Calculated properties

hybrid DFT (HSE06) gives aluminum-site germanium adjacent to aluminum-site zinc in α-alumina (lowest-energy configuration for each charge state) (remark: the supercell may bias an open shell's anisotropy; not checked against measurements) a dΔE_f/dε for (001) in-plane biaxial strain (positive in tension), q = +1, ε_F = 0 at the VBM of -74 meV/%, a rate of change of the formation energy with uniaxial-stress tensile strain along [100], q = +1, Fermi energy at the valence band edge, lowest value over orientations of -50 meV/% and a maximum strain derivative of the defect formation energy over orientations, uniaxial tension along [100], charge state +1, Fermi level at the VBM of -6 meV/%.